According to r2SCAN meta-GGA, NiZn4 (space group P213) has a density of 8.18 g/cm³, an energy above competing phases of 22 meV/atom, a cohesive energy of 2.26 eV/atom and a states at Fermi level of 0.21 per eV per atom.
According to r2SCAN+rVV10, CuSc3Si2 (space group Pnma) has a density of 3.86 g/cm³, an energy above competing phases of 33 meV/atom, a cohesive energy of 5.11 eV/atom and a states at Fermi level of 0.58 per eV per atom.
According to optB86b-vdW, Pd3S4 (space group R-3m) has a density of 6.14 g/cm³, an energy above competing phases of 138 meV/atom and a states at Fermi level of 0.37 per eV per atom.
At the r2SCAN meta-GGA level, WHfNa2O6 (space group R-3) shows a density of 7.00 g/cm³, an energy above competing phases of 34 meV/atom and a cohesive energy of 6.10 eV/atom.
At the r2SCAN+rVV10 level, ZrOTe (space group P4/nmm) shows a density of 6.53 g/cm³, an energy above competing phases of 21 meV/atom and a cohesive energy of 6.19 eV/atom.
At the optB86b-vdW level, HBr phase III (space group Cmc21) shows a density of 3.08 g/cm³ and an energy above competing phases of -136 meV/atom. In experiments on HBr (cubic, Fm-3m), the density is 2.78 g/cm³ (100 K).
According to r2SCAN meta-GGA, Zr3NaN4 (space group R-3m) has a density of 5.76 g/cm³, an energy above competing phases of 23 meV/atom, a cohesive energy of 6.33 eV/atom and a states at Fermi level of 0.17 per eV per atom.
At the r2SCAN meta-GGA level, Ni6MnGe (space group P4/mmm) shows a density of 8.95 g/cm³, an energy above competing phases of 18 meV/atom, a cohesive energy of 4.57 eV/atom and a states at Fermi level of 0.53 per eV per atom.
At the r2SCAN+U level, CuHgMn2O6 (space group P1) shows a density of 7.28 g/cm³ and an energy above competing phases of 59 meV/atom.
At the r2SCAN meta-GGA level, Ru2Gd5O12 (space group C2/m) shows a density of 7.59 g/cm³, an energy above competing phases of -27 meV/atom and a cohesive energy of 6.44 eV/atom.
According to r2SCAN+rVV10, Ba2KO (space group Cmme) has a density of 2.51 g/cm³, an energy above competing phases of 23 meV/atom, a cohesive energy of 3.45 eV/atom and a states at Fermi level of 0.67 per eV per atom.
According to DFT (PBEsol), La2Sr2O5 (space group Cmce) has a density of 6.34 g/cm³ and an energy above competing phases of 56 meV/atom.